Simulation summary

Crystal, Case, Functional, Remark, Local s spin magnetization inside the PAW sphere [electrons], Atomic p spin population (PAW sphere) [electrons]
amorphous InGaZnO4 of low density (4.75 g/cm³), "O atom (neighbours Zn at 1.89 Å (which has 4 O), In at 2.07 Å (3 O), In at 2.15 Å (5 O); 2.95 Å from the defect) at an O vacancy holding one H (charge 0; as H on metal; the missing O was bonded to 2 In, 1 Ga and 1 Zn; nearest metals Zn at 2.0 Å, Ga at 2.2 Å, In at 2.6 Å, In at 2.9 Å and Ga at 3.2 Å)", HSE06 on r2SCAN geometries, a learned potential made the glass; this form is never the stable one in HSE06, 0.008, 0.075